{"formula": "GaSe", "sg": "Fd3̄m, no. 227", "xc": "HSE06", "calculated Eg [eV]": 3.30, "experiment": "GaSe (hexagonal): band gap 2.03 eV (298 K)"}
{"formula": "CaPd₃O₆", "sg": "Cmmm, no. 65", "xc": "HSE06", "calculated Eg [eV]": 1.20}